Calculated properties

With mBEEF, we obtain for MnCo2PtNi4 (P4/mmm, #123) (remark: doubtful: it includes the strain energy of another functional's geometry) a formation energy of -0.12 eV/atom. Calculations on Ga2O3 (Pnma, #62) with DD-RSH-CAM yield a calculated bandgap energy of 5.23 eV. Experimentally, Ga2O3 (phase not stated) has a band gap of 4.8 eV (native surface oxide on Ga). Calculations on beta-Sn (+2.4% uniaxial strain along [001]) with SG4 yield a DOS within ~0.2 eV of EF of 0.462 states/eV per atom, a mean magnitude of the group velocity on the Fermi surface of 12.69 10⁵ m/s and a uniaxial stress (+ tensile, − compressive) of 1.736 GPa. With AM05, we obtain for VMn2Ge (P4/mmm, #123) (-2.4% biaxial strain in the (100) plane) a net magnetic moment μ of 0.21 μB/atom. Calculations on Y2RePt3Si4 (P-4m2, #115) (+4.5% biaxial strain in the (001) plane) with r²SCAN yield an average volume per atom of 17.9 Å^3/atom. Calculations on VRhCoNi (Pmmm) with r²SCAN (remark: doubtful) yield a DOS within ~0.2 eV of EF of 0.455 states/eV per atom, a mean magnitude of the group velocity on the Fermi surface of 3.560 10⁵ m/s, a spin polarisation of the electronic states near the Fermi level of -73.32 % and a maximum spin magnetic moment on a single atom of 1.414 μB. With GGA-PBEsol, we obtain for BaCa2Al (Cmcm) (remark: without LO-TO splitting) a highest Γ-point phonon frequency of 200 cm^-1. Calculations on V2Te9 (C2/c, #15) with rev-vdW-DF2 yield an average volume per atom of 30.1 Å^3/atom. With GGA-PBEsol, we obtain for NiIn2O4 (Imma, #74) a net magnetic moment μ of 0.28 μB/atom. With PBEsol+D3(BJ), we obtain for RbMgAgTe2 (I-4m2, #119) an average volume per atom of 29.0 Å^3/atom. Calculations on HfZr2N (Immm, #71) with PET-OMat-S (machine-learned potential) yield an average volume per atom of 18.1 Å^3/atom. Calculations on Ba2Bi2O7 (C2/m) (-2.4% biaxial strain in the (010) plane) with r²SCAN yield a first-shell Ba bond distance (max.) of 2.763 Å and an out-of-plane strain normal to (010) of 3.018 %. With GGA-PBEsol, we obtain for Y3GaO6 (Cmc21) (+1% biaxial strain in the (001) plane) a ΔE vs. the undeformed cell of 2.021 meV atom⁻¹ and a mean in-plane stress (negative in compression) of 2.692 GPa. With vdW-DF-cx, we obtain for titanite-type CaGe2O5 (C2/c, #15) (remark: doubtful: it includes the strain energy of another functional's geometry) a formation energy of -2.29 eV/atom. Calculations on C5Cl2BrI2N (P2_1/c, #14) with HSE06+D3(BJ) yield a K0 of 11 GPa. Calculations on Cs2MnBr4 (I4/mmm, #139) with r²SCAN (remark: not the ground state; doubtful) yield a conduction-band effective mass of 1.25 mₑ.